Computed values

According to rev-vdW-DF2, the hcp Ru(0001) / one sheet of h-BN / hcp Ru(0001) junction (ordered from the bottom up, 13:16:13 surface-cell coincidence, maximum strain 1.4%, close-packed rows of each crystal rotated from the preceding one's by 14° then 14°, zigzag rows for the 2D layer) (remark: the same calculation in r2SCAN missed its lab check; an idealized interface; a layer is distorted or partly rebuilt) has a work of adhesion (between the lower Ru and the h-BN) of 0.89 J/m².